* perovskite SrZrO3, (001) film at +3% biaxial strain, space group Pnma, pseudocubic axes a ≤ b: PBEsol (remark: the same calculation in r2SCAN+rVV10 missed its lab check; r2SCAN+rVV10 missed a lab check of how strain shifts anatase's soft mode) frequency of the a-polarised soft phonon 88 cm-1, soft-mode frequency along the b axis 88 cm-1, soft-mode wavenumber along c 112 cm-1, relative weight of the soft mode in the phonon part of the permittivity (E ∥ a) 0.43, soft-mode fraction of the ionic dielectric constant along b 0.43, c-axis soft-mode contribution normalized to the c-axis ionic dielectric constant 0.40
* rutile-structured TiO$_2$, (100) film at -2% biaxial strain, space group Pnnm, the ideal rutile cell's axes: PBEsol (remark: the same calculation in r2SCAN+rVV10 missed its lab check; r2SCAN+rVV10 missed a lab check of how strain shifts anatase's soft mode; undoped rutile TiO2 comes out much too soft) frequency of the a-polarised soft phonon 101 cm-1, soft-mode frequency along the b axis 132 cm-1, soft-mode wavenumber along c 128 cm-1, relative weight of the soft mode in the phonon part of the permittivity (E ∥ a) 0.99, soft-mode fraction of the ionic dielectric constant along b 0.97, c-axis soft-mode contribution normalized to the c-axis ionic dielectric constant 1